Computed values

conversion of adsorbed TiI4 and adsorbed hydrogen into adsorbed TiI3 and adsorbed HI on N/Ti-terminated TiN(100) by r2SCAN+rVV10//rev-vdW-DF2 (remark: this method puts whole depositions too far uphill; an adsorbed state has a lower form, perhaps behind a barrier) -> ΔE of reaction with adsorbates at infinite separation 0.19 eV
free pair of neutral titanium and manganese atoms, most stable electronic state found, E = 0 for the dissociated atoms by scalar-relativistic CCSD(T) (remark: not checked against measurements) -> pair interaction energy at an interatomic distance of 0.6 Å 530.0 eV, pair interaction energy at an interatomic distance of 0.7 Å 280.7 eV, pair interaction energy at an interatomic distance of 0.8 Å 155.0 eV, pair interaction energy at an interatomic distance of 0.9 Å 88.63 eV, pair interaction energy at an interatomic distance of 1 Å 51.16 eV, pair interaction energy at an interatomic distance of 1.1 Å 28.67 eV
sapphire (alumina), C interstitial (C_i), charge +3, spin 1/2, about C1 symmetry, nucleus: O with 1 C at 1.38 Å and 3 Al at 1.98 to 2.17 Å, 1.38 Å from the atom with the most spin by r2SCAN on HSE06 geometries (remark: a lower, rearranged state exists) -> ¹⁷O NQCC -7.90 MHz, Voronoi spin population of the atom 0.059 electrons
step in which adsorbed MoOCl4 and adsorbed SiCl3 react to give adsorbed MoOCl3 and adsorbed SiCl4 on Si-terminated tetragonal MoSi2(112) by harmonic transition-state theory on rev-vdW-DF2 (remark: this method missed its lab check on barriers; the surface itself rearranges; a lower path, on which other bonds change too, may exist; a much lower path may exist; further bonds break past the saddle) -> base-10 logarithm of the per-site forward rate constant in s⁻¹ at 200 °C and unit coverages -6.9, base-10 logarithm of the per-site forward rate constant in s⁻¹ at 300 °C and unit coverages -3.4, base-10 logarithm of the per-site forward rate constant in s⁻¹ at 400 °C and unit coverages -0.9
freestanding ZrO2 thin film with (111) surfaces and 8 cation layers derived from the cubic P-43m structure, uncovered surfaces, symmetry kept fixed by r2SCAN+rVV10 (remark: this method missed its lab check; keeps its phase only while its symmetry is held) -> Δd_7,8/d_bulk (cation layers counted from the higher-vacuum-level face) -1.6 %
solid Ga(thf)Cl3, molecular crystal in the P21/m structure, primitive cell of 2 formula units by PBE0-D4//rev-vdW-DF2 (remark: the same calculation in rev-vdW-DF2 missed its lab check on differences between like compounds; melting and decomposition are ignored; this method overstates metal-organics' vapor pressures, on average over tenfold) -> log₁₀[p_vap(25 °C)/Pa] -0.5, log₁₀[p_vap(50 °C)/Pa] 0.7, log₁₀[p_vap(100 °C)/Pa] 2.6, log₁₀[p_vap(150 °C)/Pa] 4.0, temperature at which the vapour pressure of the solid reaches 1 Torr 360 K
gaseous Hf(OH)3, name: trihydroxohafnium by ωB97X-D3(BJ) -> r(Hf-O) (center to ligand) 1.932 Å, O–Hf–O angle 120 °
clean Ru(0001), reaction SiH2(NEt2)2 → SiH(NEt2)2* + H* (SiH2(NEt2)2 = bis(diethylamino)silane) at a full inhibitor layer of aniline (bound by aniline → C6H6N* + ½ H2; 1.9 per nm²), less one molecule per cell,, 1.57 nm² supercell, gas pressure 10 Pa by transition-state theory on r2SCAN+rVV10 (remark: not checked against measurements; from a constrained structure, not a true saddle; with estimated vibrations) -> common logarithm of the rate coefficient for the reverse process (per second) at 250 °C 11.1, log10 of the reactive sticking probability at 250 °C 0.0
gas-phase dissociative electron attachment e⁻ + HfCpF3 → HfF3⁻ + Cp by PBE0-D3(BJ)//ωB97X-D3(BJ) (remark: not checked against measurements) -> 0 K thermochemical limit for the reaction 3.13 eV
α-PbO2-type TiO2 with 1 Be for Ti and 2 Ta for Ti in 8 formula units, lowest arrangement found, stress-free by HSE06 on r2SCAN+rVV10 geometries (remark: the same calculation in r2SCAN+rVV10 missed its lab check; the rutile cell is partly reconstructed; the α-PbO2-type cell is partly reconstructed; these methods wrongly put other TiO2 phases below rutile; the α-PbO2-type cell's phonons weren't tested) -> E − E_rutile 25.9 meV per formula unit
wurtzite GaN with Zn on 16.7% of the cation sites and Ti on 16.7% of the cation sites, stress-free, one quasi-random Ga32Zn8Ti8N48 cell by r2SCAN+rVV10 (remark: this method missed its lab check) -> optical dielectric constant normal to the c-axis 6.17, ε∞ parallel to c 6.41
H_i at the (011) twin boundary in TiSi2 (C54), 3.53 solutes/nm², a < b < c setting by LAK + Landauer transport (remark: the same calculation in r2SCAN missed its lab check on pure metals' clean boundaries) -> increase in resistance-area product over the clean boundary -0.079 fΩ m², area-normalized resistance 0.732 fΩ m², ⟨R⟩, average electron reflection probability 31.1 %, G/A (Landauer) 0.4246 ×10¹⁵ S/m²
the hcp Ru(0001) / Si-terminated fluorite CoSi2(111) junction, listed from the bottom up, matched at 16:9 surface cells, strained by up to 2.1%, close-packed rows parallel by RPBE (remark: the same calculation in r2SCAN missed its lab check; an idealized interface) -> Ru/CoSi2 work of adhesion, Ru lower and CoSi2 upper 3.26 J m-2
[RhCl6]³⁻(aq), geometry: octahedral, multiplicity: 1 by B3LYP-D4/C-PCM with no outer waters -> d(Rh–Cl) 2.416 Å
a-HfO2 with a surface OH coverage of 6.7 per nm², tetrakis(tert-butoxo)hafnium adsorbed on a full inhibitor layer of butanethiol (bound by BuSH + OH* → C4H9S* + H2O; 3.3 per nm²), 1.19 nm² supercell, gas pressure 10 Pa by transition-state theory on optB88-vdW//r2SCAN+rVV10 (remark: not checked against measurements; crowded by its periodic images; one patch of a glass that a learned potential made; with estimated vibrations) -> log10(equilibrium coverage) of the molecularly adsorbed species at 250 °C, as a fraction of sites and with reactions neglected -3.2
clean AlN(10-10), band of the N-H stretch of weakly hydrogen-bonded NH2 bonded to Al and N (one mode per cell) at the reacting site after the step N2H4(g) → N2H3* + H* (at two bonded surface atoms (bare Al and bare N)), 1.2 nm² cell by DFT (PBEsol) (remark: the product may have lower forms) -> vibrational frequency in the harmonic approximation 3012 1/cm